DFT results

Calculations on CCO* → C2* + O* on Mo(321) precovered with 18.9 O/nm² (A = 1.11 nm²) with RPBE//rev-vdW-DF2 (remark: the layer has a lower arrangement that the search missed; the barrier may be too high, as the path starts above the reactants' lowest state; the surface itself rearranges; counts from the reactant's rearranged layer; the top may be too high, as its layer is in a higher form than the reactant's; may include a further rebuilding of the surface) yield a transition-state energy relative to that on the clean surface, both referenced to the gas phase of 7.50 eV.
Calculations on the reaction Ir(MeCp)(cod)* → Ir(cyclo[C(CH2)CHCHCHCH])(cod)* + H* on Ir(211) precovered with 7.7 O per nm² (1.82 nm² cell, cod: 1,5-cyclooctadiene) with r2SCAN+rVV10//rev-vdW-DF2 (remark: the same calculation in rev-vdW-DF2 missed its lab check on clean surfaces' barriers; it binds differently on the clean surface) yield a transition-state energy relative to that on the clean surface, both referenced to the gas phase of 2.52 eV.
Calculations on the reaction Rh(EtCp)(chd)* → Rh(cyclo[C(CHCH3)CHCHCHCH])(chd)* + H* on Rh(111) precovered with 7.6 O per nm² (1.57 nm² cell, chd: 1,3-cyclohexadiene) with rev-vdW-DF2 (remark: this method missed its lab check on clean surfaces' barriers; the layer has a lower arrangement that the search missed; the barrier may be too high, as the path starts above the reactants' lowest state; counts from the reactant's rearranged layer; the top may be too high, as its layer is in a higher form than the reactant's; the search may have missed a lower arrangement of the layer; it binds differently on the clean surface) yield a transition-state energy relative to that on the clean surface, both referenced to the gas phase of 0.60 eV.
With r2SCAN+rVV10//rev-vdW-DF2, we obtain for the reaction CH3CH2I* → CH2CH2I* + H* on Ru(0001) precovered with 2.9 PF3 per nm² (1.02 nm² cell) (remark: the same calculation in rev-vdW-DF2 missed its lab check on clean surfaces' barriers; the clean surface's value is doubtful) a transition-state energy relative to that on the clean surface, both referenced to the gas phase of 0.66 eV.